First-principles data

We ran rMS-RPBEl on Pt4Ru in R-3m and found that its heat of formation is -0.01 eV per atom.

We ran PBEsol on Bi2Ga2CaO7 in R32 and found that its heat of formation is -1.77 eV per atom.

When In2ScNaCl6 in R3 is calculated with rev-vdW-DF2 (remark: doubtful), the heat of formation is -1.72 eV per atom.

When Zn2NaRbP2 in P-3m1 is calculated with PBEsol, the heat of formation is -0.41 eV per atom.

When SnMgBa in P4/nmm is calculated with optB88-vdW (remark: doubtful: it includes the strain energy of another functional's geometry), the heat of formation is -0.65 eV per atom.

We ran HSE06 on Ti2IrNiCu2Al2 in P-4m2 (remark: doubtful: it includes the strain energy of another functional's geometry) and found that its heat of formation is -0.62 eV per atom.

We ran LDA on Sr2AuCu in Amm2 and found that its heat of formation is -0.42 eV per atom.

We ran HSE06 on FeInPbF6 in P3m1 and found that its heat of formation is -2.33 eV per atom.

When RuWTi2 in Fm-3m is calculated with r²SCAN+rVV10, the heat of formation is -0.29 eV per atom.

We ran r²SCAN+SOC on ScZrTe in P4/nmm and found that its heat of formation is -0.84 eV per atom.

We ran PBEsol on Na2LaYTe4 in P2/m and found that its heat of formation is -1.34 eV per atom.

We ran MS-B86bl on MgHfSb in P4/nmm and found that its heat of formation is -0.46 eV per atom.

When AuLu2Hf in P4/mmm is calculated with r²SCAN+SOC, the heat of formation is -0.40 eV per atom.

When SnCa6S8 in Fm-3m is calculated with r2SCAN, the heat of formation is -2.08 eV per atom.

When GaInAl2AsSb3 in Amm2 is calculated with vdW-DF2, the heat of formation is -0.25 eV per atom.

We ran r2SCAN on Sc2PBi in P6_3/mmc and found that its heat of formation is -1.26 eV per atom.

When SnSi6C7 in R3m is calculated with rVV10 (remark: doubtful: it includes the strain energy of another functional's geometry), the heat of formation is -0.01 eV per atom.

We ran MS2 on InPt2Mg in P4/mmm and found that its heat of formation is -0.68 eV per atom.

We ran MS-PBEl on Au2Mo3Ta in Amm2 and found that its heat of formation is 0.03 eV per atom.

When LaCN2I in P2_1/m is calculated with LDA, the heat of formation is -1.27 eV per atom.

We ran PBEsol on TiBa2S2Se2 in I4/mmm and found that its heat of formation is -1.83 eV per atom.

We ran GAM on SnPt10Ge in P-1 (remark: doubtful: it includes the strain energy of another functional's geometry) and found that its heat of formation is -0.25 eV per atom.

When BiCu2LaO2S2 in P4mm is calculated with HSE06, the heat of formation is -1.47 eV per atom.

When Rb2H4SeSI2 in Pmm2 is calculated with r2SCAN, the heat of formation is -0.77 eV per atom.

We ran PBEsol on InScRb2I2Br4 in P-1 and found that its heat of formation is -1.57 eV per atom.

When MoIr2CuAl4 in P4mm is calculated with PET-OMat-S (machine-learned potential), the heat of formation is -0.52 eV per atom.

We ran PET-OMat-S (machine-learned potential) on Ti2Sc2SiGe in Imma and found that its heat of formation is -0.70 eV per atom.

We ran PET-MAD-S 1.6 (machine-learned potential) on SnPbSSe in R3m and found that its heat of formation is -0.55 eV per atom.

When Mn3Ga in Fm-3m is calculated with PET-OMat-S (machine-learned potential), the heat of formation is -0.07 eV per atom.

When CdSiBr6 in R-3 is calculated with PBEsol, the heat of formation is -0.77 eV per atom.

We ran vdW-DF2 on Al3NPAs in P3m1 and found that its heat of formation is -0.70 eV per atom.

We ran LAK on CoIrRuNb in Pmmm (remark: doubtful: it includes the strain energy of another functional's geometry) and found that its heat of formation is -0.20 eV per atom.